Simulation summary

tetragonal ordered Ge$_{0.25}$Si$_{0.75}$ (P$\bar{4}$m2, No. 115), Au$_{Si}$, ordered alloy, host site 2g (neighbors: 2 × Si, 2 × Ge, ⟨d⟩ = 2.38 Å) by hybrid DFT (HSE06) (remark: this method missed its lab check on levels) -> emission width at 300 K (hole capture at charge -1) 0.16 eV